Q: What does r²SCAN give for HfCoIn (space group Cmcm, #63)?
A: The interband ε2 (0.5 eV) is 52, the interband ε2 (0.75 eV) is 48, the interband ε2 (1 eV) is 32, the interband ε2 (1.25 eV) is 26, the interband ε2 (1.5 eV) is 23 and the interband ε2 (2 eV) is 21.

Q: What does r²SCAN give for Ni<sub>3</sub>Zn<sub>2</sub>Sb (space group P-3m1, #164)?
A: The electrons per atom (filled shells, Ni 3d) is 9.1, the band centre from the Fermi level (filled shells, Ni 3d) is -1.95 eV, the electrons per atom (filled shells, Zn 3d) is 10, the band centre from the Fermi level (filled shells, Zn 3d) is -7.67 eV, the electrons per atom (filled shells, Sb 5s) is 1.6 and the band centre from the Fermi level (filled shells, Sb 5s) is -11.05 eV.

Q: What does r²SCAN give for Ti2IrZn (space group Cmcm)?
A: The sizes of spin moments (with spin-orbit coupling, Ti) is 0.17 μB.

Task: estimate the r²SCAN result for VMnB<sub>4</sub> (space group I-4m2, #119).
Answer: colour CIELAB (L*) 78, colour CIELAB (a*) 2, colour CIELAB (b*) 3 and colour CIELAB (C*) 4

Q: What does r²SCAN+SOC give for Hg<sub>2</sub>Zn<sub>2</sub>O<sub>2</sub>(SO<sub>4</sub>)<sub>2</sub>·H<sub>2</sub>O (space group Pbcm, #57)?
A: The valence spin splitting is 0.00 meV, the valence spin splitting coefficient α is 0.00 eV Å, the conduction spin splitting is 0.00 meV and the conduction spin splitting coefficient α is 0.00 eV Å.

Q: What does r²SCAN+rVV10 give for MnFeSe<sub>2</sub> (space group P-4m2, #115)?
A: The electron mass (in the ab plane) is 1.4 m_e and the electron mass (along c) is 39 m_e.

Q: What does r²SCAN give for SmAlGe (space group I41md)?
A: The electrons per atom (filled shells, Ge 4p) is 3.1 and the band centre from the Fermi level (filled shells, Ge 4p) is -3.62 eV.

Task: estimate the r²SCAN result for Ti3AuO (space group Cmcm).
Answer: reflectance (450 nm) 54 %, reflectance (550 nm) 55 %, reflectance (633 nm) 59 % and reflectance (650 nm) 59 %

Task: estimate the r²SCAN result for Pt<sub>5</sub>Cu<sub>3</sub> (space group Cmmm, #65).
Answer: absorption of a small sphere in water (400 to 700 nm) 15 μm²/μm³ and absorption of a small sphere in water (700 to 1350 nm) 2.8 μm²/μm³

Q: What does r²SCAN give for perovskite NaOsO<sub>3</sub>?
A: The field gradient Vzz (Na) is -0.68 ×10²¹ V/m², the field gradient's asymmetry (Na) is 0.51, the quadrupole coupling size (Na) is 1.72 MHz and the highest NQR line (Na) is 0.898 MHz.

Task: estimate the r²SCAN+rVV10 result for CsZnPS<sub>4</sub> (space group P2<sub>1</sub>/m, #11).
Answer: electrons per atom (filled shells, Cs 5p) 6.0, band centre from the valence band top (filled shells, Cs 5p) -7.94 eV, electrons per atom (filled shells, Zn 3d) 10, band centre from the valence band top (filled shells, Zn 3d) -6.37 eV, electrons per atom (filled shells, P 3p) 2.8 and electrons per atom (filled shells, S 3p) 4.8

Task: estimate the r²SCAN+rVV10 result for C<sub>24</sub>H<sub>10</sub>Br<sub>2</sub>F<sub>8</sub>N<sub>4</sub> (space group P-1, #2).
Answer: formation energy -0.2 eV per atom

Q: What does r²SCAN give for ScMnC<sub>2</sub> (space group P6<sub>3</sub>/mmc, #194)?
A: The bulk modulus is 175 GPa.

Q: What does r²SCAN+U give for MnInTaO6 (space group P42nm)?
A: The hole mass (in the ab plane) is 1.8 m_e and the hole mass (along c) is 2.2 m_e.

Q: What does r²SCAN give for Ti<sub>5</sub>Ge<sub>2</sub>Bi (space group I4/mcm, #140)?
A: The permittivity at 633 nm (ε1) is 4.7 and the permittivity at 633 nm (ε2) is 18.

Q: What does r²SCAN give for Li6Zr2O7 (space group C2/c)?
A: The mean Bader basin volume (Li) is 3.2 Å³, the mean Bader basin volume (Zr) is 9.9 Å³ and the mean Bader basin volume (O) is 16.6 Å³.